PBEsol + Kubo-Greenwood gives randomly distributed P_Al substitutional defects in AlRu in No. 221 (c = 2.8/100 per lattice site, or 6% relative to Al sites only, static ions, directional average) a ρ_0 of 4.9 μΩ cm and a ρ_res/c (c = defect concentration) of 1.7 μΩ cm per % of sites.